First-principles data

Within r2SCAN+rVV10, wurtzite Al<sub>0.75</sub>Sc<sub>0.25</sub>N with silicon substituted on 6.25% of cation sites and a compensating cation-vacancy concentration of 2.08% of cation sites ((0001) film, -1% epitaxial strain, one Al<sub>32</sub>Sc<sub>12</sub>Si<sub>3</sub>N<sub>48</sub> SQS supercell, single-domain state) is found to have a clamped-ion piezoelectric constant e33 of -0.56 C/m², an internal-strain part of the piezoelectric constant e33 of 2.51 C/m² and a clamped-ion elastic constant C33 of 415 GPa. Within LAK ΔSCF on r2SCAN geometries, a Ga atom (neighbours O at 1.81, 1.84, 1.87 and 1.90 Å; nearest metal Zn at 2.80 Å) in a-InGaZnO<sub>4</sub> at a low density of 5.24 g/cm³ (quenched structure 1, no defects) (remark: not checked against measurements; a learned potential made the glass) is found to have a core-level Ga 2p binding-energy shift (relative to its element's mean in the defect-free film) of 0.45 eV. Within HSE06 ΔSCF on r2SCAN geometries, the complex formed by Hf-site Al and interstitial H (Al<sub>Hf</sub>–H<sub>i</sub>) in ordered Hf<sub>0.5</sub>Zr<sub>0.5</sub>O<sub>2</sub> in Pc (polar orthorhombic phase, Hf and Zr in alternate (001) planes, charge -2, atom: O with 1 Al at 2.00 Å, 2 Zr at 2.10 to 2.26 Å and 1 Hf at 2.39 Å, 2.0 Å from the defect) (remark: such values missed their lab check) is found to have a core-level O 1s binding-energy shift (relative to the same site in the perfect crystal) of -0.62 eV and a core-level O 1s binding-energy shift (relative to the mean over O's sites in the perfect crystal) of -0.37 eV. Within HSE06, the complex formed by an Al substitutional and interstitial Fe (Al<sub>Si</sub>–Fe<sub>i</sub>) in Si-I (charge +1, spin 2, about Cs symmetry, nucleus: Si with 4 Si at 2.36 to 2.40 Å and 1 Fe at 2.90 Å, 2.9 Å from the atom with the most spin, mean of 2 alike) (remark: the isotropic part lacks core polarization) is found to have an isotropic ²⁹Si hyperfine coupling a of -5.65 MHz and an axial ²⁹Si hyperfine coupling b (A∥ = a + 2b) of -0.57 MHz. gaseous MnO2 (name: manganese dioxide) was studied in PBE0-D3(BJ)//ωB97X-D3(BJ) (remark: the double hybrid and the other functionals disagree), where its vertical ionization energy equals 10.41 eV. Within transition-state theory on optB88-vdW//r2SCAN+rVV10, the reaction Ru(chd)(CO)3 → Ru(chd)(CO)2* + CO* (Ru(chd)(CO)3 = tricarbonyl(1,3-cyclohexadiene)ruthenium) at a full inhibitor layer of bis(dimethylamino)dimethylsilane (bound by SiMe2(NMe2)2 → SiC4H12N* + C2H6N*; 1.1 per nm²), less one molecule per cell, on clean TiN(100) (lateral cell area 1.78 nm², under 10 Pa of gas) (remark: not checked against measurements; no saddle was found; the product can fall back, so it assumes a further step that takes 1 s; the products lie above the transition state; with estimated vibrations) is found to have a log10 of the net rate per site in s⁻¹, ignoring competing reactions (150 °C) of -9.7, a log10 of the net rate per site in s⁻¹, ignoring competing reactions (250 °C) of -10.8 and a log10 of the net rate per site in s⁻¹, ignoring competing reactions (350 °C) of -11.5. Within optB88-vdW//r2SCAN+rVV10, the reaction Hf(MeCp)2Me(OMe) → Hf(MeCp)2(OMe)* + Me* (Hf(MeCp)2Me(OMe) = methoxo(methyl)bis(methylcyclopentadienyl)hafnium) at a full inhibitor layer of 3-hexyne (bound by hexyne → C6H9* + ½ H2; 3.4 per nm²), less one molecule per cell, on bare W(110) (1.48 nm² cell) (remark: not checked against measurements; from a constrained structure, not a true saddle) is found to have a transition-state energy (relative to the separated reactants) of 1.10 eV, an activation barrier (from the adsorbed state) of 2.26 eV and a shift of the transition-state energy by the inhibitor (inhibited less uninhibited surface, each at its best site) of 3.51 eV. Within r2SCAN+rVV10, nitrogen-doped polar orthorhombic ZrO<sub>2</sub> (space group Pca2_1), N on 3.12% of anion sites, compensating V_O on 1.56% of O sites (Zr<sub>32</sub>O<sub>61</sub>N<sub>2</sub> supercell, cell shape and volume relaxed to zero stress) (remark: not checked against measurements) is found to have a Hill bulk modulus of 216 GPa and a Hill shear modulus of 105 GPa. Slip along [100] on the (001) plane of TiSi<sub>2</sub> in Cmcm (cut between adjacent atomic planes with a spacing of 1.78 Å, lattice constants ordered as a < c < b) was studied in RPBE on r2SCAN geometries (remark: not checked against measurements), where its unstable stacking fault energy (relaxed only along the normal) equals 1703 mJ/m². interstitial H near the interface of amorphous SiO<sub>2</sub> on amorphous InGaZnO<sub>4</sub> (model 2) (0.8 Å from interface 2 in a-InGaZnO<sub>4</sub>, bonded to 1 O for q = +1 and to 1 Ga + 1 In for q = -1, E<sub>F</sub> at the VBM of a-InGaZnO<sub>4</sub>, relative to H<sub>2</sub> molecules) was studied in r2SCAN (remark: one site in one model; its depth differs with its charge; not checked against measurements), where its formation energy (charge -1) equals 2.66 eV. Within detailed balance with unit sticking on r2SCAN+rVV10//rev-vdW-DF2, Ru(CH2CHCHCH2)(PhEt) adsorbed on Ru(10-11) (PhEt: ethylbenzene) (remark: the same calculation in rev-vdW-DF2 missed its lab check on binding energies) is found to have a log10 of the desorption rate constant in s⁻¹ (200 °C) of -43.1, a log10 of the desorption rate constant in s⁻¹ (300 °C) of -32.3 and a log10 of the desorption rate constant in s⁻¹ (400 °C) of -24.8. Within r2SCAN+rVV10, SiMe3(NHSiMe3) adsorbed on bare Ir(111) (not dissociated, surface concentration 0.98E14 cm-2) (remark: at best metastable, as a reacted form is lower in r2SCAN+rVV10) is found to have a deformation energy of the surface of 0.00 eV, a deformation energy of the adsorbate of 0.09 eV, an interaction energy of the deformed adsorbate and surface of -1.04 eV and a nonlocal dispersion term of the adsorption energy of -0.76 eV. Within r2SCAN+rVV10, polar orthorhombic (Pca21) Hf<sub>0.5</sub>Zr<sub>0.5</sub>O<sub>2</sub> with Ce on 6.25% of the cation sites (Hf<sub>15</sub>Zr<sub>15</sub>Ce<sub>2</sub>O<sub>64</sub> SQS supercell, one configuration, matched to the polar phase's (111) plane at +3% biaxial strain, own lowest-energy orientation) is found to have a volume per cation site of 35.19 Å³ and a mean in-plane stress (positive if tensile) of 8.8 GPa. the step in which adsorbed Ta(CH<sub>3</sub>)<sub>3</sub>Cl and adsorbed AlH(CH<sub>3</sub>)<sub>2</sub>Cl react to give adsorbed Ta(CH<sub>3</sub>)<sub>4</sub>Cl and adsorbed AlH(CH<sub>3</sub>)Cl on Al-terminated Al<sub>3</sub>Ta(110) was studied in optB88-vdW//rev-vdW-DF2 (remark: this method puts whole depositions too far uphill), where its reaction energy (each species adsorbed separately) equals 0.62 eV. the aqueous cleavage of the Si-O bond of SiF3-OSO2OH (a cluster model of SiO2 in sulfuric acid) by HF (plus 3 explicit H2O, etchant conc. 1 M, proceeding associatively) was studied in ωB97M-V/SMD//B3LYP-D4 (remark: this method missed its lab check), where its gas-phase electronic part of the Gibbs energy barrier at 25 °C equals 48.4 kJ/mol, its continuum solvation part of the Gibbs energy barrier at 25 °C equals -37.2 kJ/mol, its zero-point part of the Gibbs energy barrier at 25 °C equals 3.0 kJ/mol, its thermal enthalpy part of the Gibbs energy barrier at 25 °C equals -4.3 kJ/mol and its entropic (-TΔS) part of the Gibbs energy barrier at 25 °C equals 9.4 kJ/mol. Within optB88-vdW//rev-vdW-DF2, *AlH(CH<sub>3</sub>)Br → *Al(CH<sub>3</sub>)Br + *H on the Al/Sc-terminated Al<sub>3</sub>Sc(111) facet (remark: this method puts whole depositions too far uphill) is found to have a reaction energy (each species adsorbed separately) of -0.37 eV.